- bixbyite-type thulium(III) sulfide: r²SCAN unit-cell parameter a 12.488 Å; vs expt.: a = 12.449 Å (θ, Mn2O3 type)